Simulation summary

Formula; System; Method; Remark; in-plane optical dielectric constant (perpendicular to c); High-frequency dielectric constant parallel to the c axis
wurtzite-phase GaN in which phosphorus occupies 8.33% of the anion positions; unstrained Ga48P4N44 supercell; PBEsol; the same calculation in r2SCAN+rVV10 missed its lab check; 6.40; 6.74
GaN (wurtzite), Sr content 4.17% and Ge content 4.17% of cation sites; zero external stress, random alloy modelled by one Ga44Sr2Ge2N48 SQS; HSE06; the same calculation in r2SCAN+rVV10 missed its lab check; 5.17; 5.29
wurtzite GaN with Sr on 8.33% of the cation sites and Hf on 8.33% of the cation sites; stress-free, one quasi-random Ga40Sr4Hf4N48 cell; LDA; the same calculation in r2SCAN+rVV10 missed its lab check; 6.16; 6.37